{"compound": "cubic nickel monoaluminide", "space_group": "Pm-3m", "system": "random substitution of aluminum by tin, 6.1 per 100 lattice sites, or 12% of the Al sites", "method": "PBEsol", "shortest Sn–Sn distance [angstrom]": 2.96, "shortest Sn–Al distance [angstrom]": 2.85, "shortest Sn–Ni distance [angstrom]": 2.51, "shortest Al–Al distance [angstrom]": 2.77, "shortest Al–Ni distance [angstrom]": 2.38, "shortest Ni–Ni distance [angstrom]": 2.70}